DFT results

Calculations on Hf0.25Zr0.75O2:Ge (Pca2₁, Ge on 3.12% of cation sites) (mechanically free, single Zr24Hf7GeO64 SQS, monodomain, long axis as 1, polarization as 3, sign of P taken from the fluorite reference) with DFT-PBEsol (remark: not checked against measurements) yield an elastic constant C11 of 343 GPa, an elastic constant C22 of 374 GPa, an elastic constant C33 of 371 GPa, an elastic constant C23 of 127 GPa, an elastic constant C13 of 107 GPa and an elastic constant C12 of 135 GPa.

With DFT (r2SCAN), we obtain for the polar Pca2₁ phase of ZrO2 with 6.25 cat.% Gd and F on 3.12% of anion sites (mechanically free, single Zr30Gd2O62F2 SQS, monodomain, long axis as 1, polarization as 3, sign of P taken from the fluorite reference) (remark: not checked against measurements) an elastic constant C11 of 333 GPa, an elastic constant C22 of 375 GPa, an elastic constant C33 of 372 GPa, an elastic constant C23 of 126 GPa, an elastic constant C13 of 101 GPa and an elastic constant C12 of 131 GPa.